Calculated properties

With r2SCAN with semicore states, we obtain for an O atom (bonded to 2 In and 1 Zn at 1.91 to 2.09 Å) in a-InGaZnO4 (cooling rate 3 K/ps) (quenched sample no. 7, free of defects) (remark: such values missed their lab check; a learned potential made the glass) an electric quadrupole coupling constant C_Q of the O-17 nucleus of 5.37 MHz.